Formula  System  Theory  Remark  ⟨ICOHP⟩ of Cl–Hf bonds, added Cl bound to 1 Hf [eV]  Mean Cl-Hf bond order (ICOBI) for added Cl bonded to 1 Hf
hydroxylated monoclinic HfO2(-111) with terminal and bridging OH coverages of 2.3 and 2.3 per nm², in which 1.5 OH per nm² have been replaced by Cl  1.31 nm^2 surface supercell  r2SCAN+rVV10  from a provisional projection  -3.54  0.54